LAK on r²SCAN geometries predicts that an O atom (bonded to 1 In, 2 Ga and 1 Zn; 3.67 Å from the defect) at interstitial H (charge -1; as H on metal; nearest metals Zn at 1.7 Å, In at 1.8 Å, Ga at 3.0 Å, Zn at 3.0 Å and Ga at 3.5 Å) in a-InGaZnO4 cooled at a rate of 270 × 10¹² K/s (remark: such values missed their lab check; a learned potential made the glass; usually not the lowest form at this charge) has a NQCC C_Q for ¹⁷O of 3.21 MHz.